compound; system; functional; remark; result
amorphous SiO2 bearing 2.1 trimethylsiloxy (OSiMe3) groups and 2.1 OH per nm²; "O atom (in C2HF3O2; bonded to C, and to Si of the surface) of reacted CF3COOH (turned into C3H4F3O2 (with CH3 from the slab, on Si)), adsorbed at a surface density of 0.69 × 10¹⁴ per cm²"; r2SCAN+rVV10; "one small patch, and a learned potential made the glass; the surface is metastable, as it has a lower form; other products may be lower"; "length of the O–C bond 1.40 angstrom; O–Si bond length to the surface 1.66 angstrom; height above the topmost non-hydrogen atom of the adsorbate-free surface -0.2 angstrom"
Si(111) slab with every first-layer Si singly terminated by Cl; "O atom (in C4H10AlO; bonded to C and Al) of reacted AlMe2(OiPr) (split into C4H10AlClO (with Cl from the slab, with no bond to the surface) and CH3 (on Si)), adsorbed at a surface density of 0.87 × 10¹⁴ per cm²"; r2SCAN+rVV10; other products may be lower; "length of the O–C bond 1.42 angstrom; length of the O–Al bond 1.67 angstrom; height above the topmost non-hydrogen atom of the adsorbate-free surface 2.9 angstrom"